Simulation summary

Na3TaS4 (space group I-43m, cubic); HSE06; theoretical least direct gap 3.11 eV
TlCl (space group Fm-3m); HSE06; theoretical least direct gap 3.16 eV; vs lab value: TlCl (CsCl structure, Pm-3m): smallest direct gap 3.41 eV (4.2 K, X6+ to X6-)